DFT results

r2SCAN+rVV10 with HSE06 band edges predicts that Fm-3m MgO (100)/R-3m CuGaO2 (01-12) has a valence offset (film less substrate) of -2.13 eV and a conduction offset (film less substrate) of 2.12 eV. r2SCAN+rVV10 with HSE06 band edges gives P4mm PbTiO3 (100)/Pm-3m LaAlO3 (110) a valence offset (film less substrate) of 1.03 eV and a conduction offset (film less substrate) of -0.982 eV.